Computed values

Calculations on orthorhombic AuBiO3 [Cmcm, No. 63] with r2SCAN meta-GGA yield a main component Vzz of the EFG tensor at Au of -13.6 ×10²¹ V/m² and an Au-site field-gradient asymmetry parameter of 0.11. Calculations on hexagonal Ir3Rh3Ni [P63/m, No. 176] with r2SCAN meta-GGA yield a main component Vzz of the EFG tensor at Ir of -0.75 ×10²¹ V/m², an Ir-site field-gradient asymmetry parameter of 0.47, an absolute value of eQV_zz/h at the iridium nucleus of 14.9 MHz and a highest Ir NQR frequency of 7.70 MHz. With r2SCAN meta-GGA, we obtain for monoclinic AuCa3Sr [P21/m, No. 11] a main component Vzz of the EFG tensor at Au of -15.5 ×10²¹ V/m² and an Au-site field-gradient asymmetry parameter of 0.12. With r2SCAN meta-GGA, we obtain for YbAu2Si2 [I4/mmm] a main component Vzz of the EFG tensor at Au of -8.68 ×10²¹ V/m², an Au-site field-gradient asymmetry parameter of 0.00, an absolute value of eQV_zz/h at the gold nucleus of 115 MHz, a highest Au NQR frequency of 57.4 MHz and a main component Vzz of the EFG tensor at Si of -0.49 ×10²¹ V/m². With r2SCAN meta-GGA, we obtain for hexagonal Al3Fe2La [P6/mmm, No. 191] a main component Vzz of the EFG tensor at La of 12.6 ×10²¹ V/m², a La-site field-gradient asymmetry parameter of 0.00, an absolute value of eQV_zz/h at the lanthanum nucleus of 62.7 MHz, a highest La NQR frequency of 13.4 MHz, a main component Vzz of the EFG tensor at Fe of -4.28 ×10²¹ V/m² and a Fe-site field-gradient asymmetry parameter of 0.00. Calculations on monoclinic CdHgKCl5 [C2/c, No. 15] with r²SCAN+rVV10 yield a main component Vzz of the EFG tensor at Hg of 10.4 ×10²¹ V/m² and a Hg-site field-gradient asymmetry parameter of 0.87. Calculations on Na2MgPaTe4 [P2/m] with r²SCAN+rVV10 yield a main component Vzz of the EFG tensor at Mg of 0.52 ×10²¹ V/m², a Mg-site field-gradient asymmetry parameter of 0.28, an absolute value of eQV_zz/h at the magnesium nucleus of 2.49 MHz and a highest Mg NQR frequency of 0.736 MHz. With r2SCAN meta-GGA, we obtain for monoclinic InAu2Ag2 [C2/c, No. 15] a main component Vzz of the EFG tensor at Au of -4.97 ×10²¹ V/m², an Au-site field-gradient asymmetry parameter of 0.95, an absolute value of eQV_zz/h at the gold nucleus of 65.8 MHz and a highest Au NQR frequency of 37.5 MHz.